DFT results

HfTaNbN3 (Imm2), at 4 GPa by PET-OMat-S (machine-learned potential) → V/N 11.1 Å³/atom
TiSiN2O (Cc, No. 9), 4 GPa by MACE-MPA-0 (machine-learned potential) → V/N 13.5 Å³/atom